When Hf2MoWO10 [Pm] ((001) biaxial strain, ε = +0.5%) is calculated with r2SCAN meta-GGA, the longest distance from O to its first shell of neighbours is 2.164 Å and the strain normal to the (001) plane is -0.307 %.